orthorhombic La$_{4}$Sc$_{4}$Ge$_{4}$CN in No. 65 (uniaxial [100] strain of +2.4%) was studied in r²SCAN, where its mean atomic volume equals 23.0 Å3/atom.

Within r²SCAN, orthorhombic Na$_{2}$AgAuTe$_{2}$ in No. 38 is found to have a formation energy per atom of -0.61 eV per atom.

trigonal Rh$_{2}$Ag in No. 164 was studied in PBEsol+SOC, where its computed band gap E$_{g}$ equals 0.00 eV.

NbRu5Al4 in P4/mmm (at 3 GPa) was studied in GGA-PBEsol, where its density of electronic states g(E) within roughly 0.2 eV on either side of the Fermi level equals 0.614 states/eV per atom.